Calculated properties

[r2SCAN+SOC] IrSn2 (Fm-3m): calculated E_gap = 0.00 eV [lab value: band gap 0 eV (a metal, no gap)]
[HSE06] La2MgScNi4Ga4 (C2/m): cell volume per atom = 18.4 Å3/atom
[r2SCAN+rVV10] MoV2S6 (R-3): cell volume per atom = 17.4 Å3/atom
[HSE06] Rh2ZnSi (P4/mmm): near-Fermi-level density of states (DOS, window half-width ≈ 0.2 eV) = 0.265 states/eV per atom, ⟨v_F⟩ = 6.936 10⁵ m/s, Voigt–Reuss–Hill shear modulus = 77.56 GPa, Hill Young's modulus E_H = 206.3 GPa, stiffness matrix element C11 = 382.6 GPa, stiffness matrix element C12 = 111.9 GPa
[HSE06] GaAl6BN8 (F-43m): calculated direct gap E_g,dir = 4.497 eV
[HSE06] SnZrSiGeO7 (P1): cell volume per atom = 13.3 Å3/atom
[PBEsol] Zr3C2As (P6_3/mmc): K_0 = 190 GPa
[PBEsol] Sc3O (P6322): near-Fermi-level density of states (DOS, window half-width ≈ 0.2 eV) = 1.417 states/eV per atom, Voigt–Reuss–Hill shear modulus = 52.33 GPa, Hill Young's modulus E_H = 131.6 GPa, stiffness matrix element C11 = 157.3 GPa, stiffness matrix element C12 = 62.43 GPa, stiffness matrix element C13 = 50.45 GPa
[PBEsol] InGaZnO4 (R3m), -1% [0001] uniaxial strain: strain energy = 0.650 meV atom⁻¹, tension-positive uniaxial stress = -1.756 GPa
[HISS] H2AsPZrO6 (P3) (remark: doubtful: it includes the strain energy of another functional's geometry): energy of mixing ΔE_mix (reference states: H2P2ZrO6 and H2As2ZrO6, both in space group P-3) = 1.787 meV atom⁻¹
[SOGGA] Ga7AlN5As3 (P3m1): near-Fermi-level density of states (DOS, window half-width ≈ 0.4 eV) = 0.099 states/eV per atom
[PBEsol] MnFeB2 (Imm2): polycrystalline transverse sound velocity = 4.872 km/s, Debye temperature (elastic) = 798.7 K
[r²SCAN] Pd2Co3 (I4/mmm): net magnetization = 1.28 μB/atom
[HISS] Ca2YZn3 (P4/mmm): near-Fermi-level density of states (DOS, window half-width ≈ 0.2 eV) = 0.564 states/eV per atom
[PBEsol] GeSi2 (P-3m1), (0001) plane strained biaxially by +3% (remark: doubtful: two programs disagree under PBEsol): lattice thermal conductivity κ_L along c at room temperature = 45.07 W m⁻¹ K⁻¹
[HSE06] Ga2Se2S (Cm): Γ-point frequency of the computational cell's topmost phonon branch = 378.1 cm-1, energy of mixing ΔE_mix (reference states: Ga2S3 and Ga2Se3, both in space group Cm) = 7.074 meV atom⁻¹
[PBEsol] GaSc2In2N5 (C2/m): Voigt–Reuss–Hill shear modulus = 116.8 GPa, Hill Young's modulus E_H = 292.5 GPa, VRH Poisson's ratio = 0.252, polycrystalline P-wave velocity = 7.271 km/s, polycrystalline transverse sound velocity = 4.186 km/s
[r²SCAN] InAl3P4 (R3m), on the lattice of InAl3As4: calculated direct gap E_g,dir = 1.896 eV
[PBEsol] Rb2HgGeSe4 (I-42m): calculated direct gap E_g,dir = 1.659 eV
[MACE-MPA-0 (machine-learned potential)] CoHgC4N4Se3S (P1) (remark: without LO-TO splitting): top zone-centre optical mode = 2147 cm-1
[r2SCAN+rVV10] Nb3Au2 (I4/mmm): near-Fermi-level density of states (DOS, window half-width ≈ 0.2 eV) = 0.649 states/eV per atom
[HSE06] MnAg2AuS4 (I-42m), (001) plane strained biaxially by +1%: calculated E_gap = 0.00 eV
[PET-MAD-S 1.6+D3(BJ) (machine-learned potential)] Mg2CdHg4S7 (R3m), (0001) plane strained biaxially by +0.5% (remark: without LO-TO splitting): top zone-centre optical mode = 374 cm-1
[PBEsol] Ca4As2HBr (R-3m), same cell size and shape as Sr4As2HBr: wavenumber of the lowest-lying optical phonon at the Brillouin zone centre (negative if imaginary) = -260.0 cm-1, mean high-frequency relative permittivity = 6.253, static refractive index n(0) averaged over directions = 2.501, birefringence Δn (n_e − n_o) = -0.153